Simulation summary

With PET-OMat-S (machine-learned potential), we obtain for tetragonal intermetallic Ni₈Ga (space group I4/mmm) a B_0 of 195 GPa. With MS0, we obtain for tetragonal Ni₂Ge (dinickel germanide) (space group P4/nmm) (-1% biaxial strain in the (001) plane) (remark: doubtful: the average over energy may be far from the value at the Fermi level itself, and can even change the other way) a density of states within about 0.2 eV of the Fermi energy of 0.291 states/eV per atom. Calculations on tetragonal intermetallic HfZr₂Pt₄Bi₄ (space group I4̄2m) with r2SCAN yield a CBM effective mass of 0.21 m_e. Calculations on tetragonal Ti₂CoN₂ (titanium cobalt nitride) (space group I4/mmm) with RPA@PBEsol (remark: doubtful: it includes the strain energy of another functional's geometry) yield an enthalpy of formation of -1.3 eV atom⁻¹. With PBEsol, we obtain for cubic intermetallic MnPtNiSn (space group F4̄3m) (at 4 GPa) a lattice parameter a of 6.144 Å, a density of 12.24 g/cc and a mean nearest-neighbor separation of 2.660 Å. Calculations on orthorhombic intermetallic ZrW₃ (space group Immm) with PET-OMAD-S (machine-learned potential) (remark: without LO-TO splitting) yield an ω_max(Γ) of 256 cm-1. Measurements on unstrained Bi2S3 (Pnma) find a band gap of 1.3 eV (298 K). With MGGAC, we obtain for bismuthinite (Bi2S3) (space group Pnma) (+1.5% biaxial strain in the (100) plane) a theoretical band-gap energy of 1.9 eV. With HSE06, we obtain for cubic YCa₂SbO₆ (space group Fm3̄m) an enthalpy of formation of -2.6 eV atom⁻¹. Calculations on rhombohedral ordered Hg₀.₅Mg₀.₅Te (space group R3m) with vdW-DF yield a V/N of 37 A^3/atom. Calculations on triclinic intermetallic Zr₈OsRu (space group P1̄) (+1.6% uniaxial strain along [001]) with r2SCAN yield a lattice parameter a of 5.822 Å, a b of 5.822 Å, a lattice constant c of 6.728 Å, a density of 8.111 g/cc, a mean nearest-neighbor separation of 2.830 Å and a shortest center-to-vertex distance in the Os coordination polyhedron of 2.827 Å. With PBEsol, we obtain for Pd2S (space group P63/mmc) a density of states within about 0.2 eV of the Fermi energy of 0.628 states/eV per atom. Calculations on tetragonal intermetallic Cr₃FeCo₄ (space group I4/mmm) with PBEsol (remark: doubtful) yield a lattice parameter a of 3.460 Å, a lattice constant c of 13.91 Å, a density of 8.927 g/cc, a mean nearest-neighbor separation of 2.442 Å, a shortest center-to-vertex distance in the Cr coordination polyhedron of 2.440 Å and a longest Cr–X distance (X = first-shell neighbor) of 2.474 Å.